First-principles data

Bi1 Br6 Mn1 Tl1 (P-31c, No. 163) by r2SCAN+U+rVV10 => mean Tl Bader volume 32.8 Å^3, mean Bi Bader volume 22.1 Å^3, mean Mn Bader volume 12.4 Å^3, mean Br Bader volume 39.4 Å^3
As4 Hf3 Ti1 (P3m1, No. 156) by DFT-r2SCAN => mean Hf Bader volume 14.1 Å^3, mean Ti Bader volume 10.6 Å^3, mean As Bader volume 25.1 Å^3
Ca1 F4 Mg1 (P4/nbm, No. 125) by DFT-r2SCAN => mean Ca Bader volume 11.1 Å^3, mean Mg Bader volume 4.9 Å^3, mean F Bader volume 14.4 Å^3
Ba2Mg5In3 (Ibam) by DFT-r2SCAN => mean Ba Bader volume 31.5 Å^3, mean Mg Bader volume 15.7 Å^3, mean In Bader volume 53.6 Å^3
Au1 Ba1 In2 Si1 (I4mm, No. 107) by DFT-r2SCAN => mean Ba Bader volume 26.5 Å^3, mean Au Bader volume 28.5 Å^3, mean In Bader volume 23.5 Å^3, mean Si Bader volume 24.2 Å^3
BiNiNbO5 (P-1) by r2SCAN+U => mean Bi Bader volume 21.1 Å^3, mean Ni Bader volume 8.9 Å^3, mean Nb Bader volume 11.7 Å^3, mean O Bader volume 14.7 Å^3
Fe3 Pt4 Ti2 (C2/m, No. 12) by DFT-r2SCAN => mean Ti Bader volume 9.1 Å^3, mean Fe Bader volume 11.5 Å^3, mean Pt Bader volume 19.0 Å^3
SrRuTaO6 (P312) by DFT-r2SCAN => mean Sr Bader volume 17.7 Å^3, mean Ru Bader volume 9.9 Å^3, mean Ta Bader volume 9.1 Å^3, mean O Bader volume 15.1 Å^3
Co1 In3 Sc8 (P63mc, No. 186) by DFT-r2SCAN => mean Sc Bader volume 13.9 Å^3, mean Co Bader volume 34.0 Å^3, mean In Bader volume 39.8 Å^3
Rh2GaSi (P4/mmm) by DFT-r2SCAN => mean Rh Bader volume 15.9 Å^3, mean Ga Bader volume 12.3 Å^3, mean Si Bader volume 9.0 Å^3
Fe1 Ir1 Nb1 Pt1 (I-4m2, No. 119) by DFT-r2SCAN => mean Nb Bader volume 11.9 Å^3, mean Fe Bader volume 10.8 Å^3, mean Ir Bader volume 18.3 Å^3, mean Pt Bader volume 18.1 Å^3
Fe2 Rh1 Se4 (C2/m, No. 12) by r2SCAN+rVV10 => mean Fe Bader volume 11.3 Å^3, mean Rh Bader volume 15.1 Å^3, mean Se Bader volume 24.5 Å^3
Ca3Cd3PdO8 (R-3m) by DFT-r2SCAN => mean Ca Bader volume 11.5 Å^3, mean Cd Bader volume 15.1 Å^3, mean Pd Bader volume 11.1 Å^3, mean O Bader volume 14.1 Å^3
Ga1 O5 Sr1 U1 (C2/c, No. 15) by r2SCAN+U => mean Sr Bader volume 17.9 Å^3, mean Ga Bader volume 9.2 Å^3, mean U Bader volume 15.3 Å^3, mean O Bader volume 16.1 Å^3
La1 Sn6 Sr1 (R-3m, No. 166) by DFT-r2SCAN => mean Sr Bader volume 19.5 Å^3, mean La Bader volume 24.1 Å^3, mean Sn Bader volume 30.7 Å^3
C14 Laves phase GdOs2 by DFT-r2SCAN => mean Gd Bader volume 15.4 Å^3, mean Os Bader volume 19.4 Å^3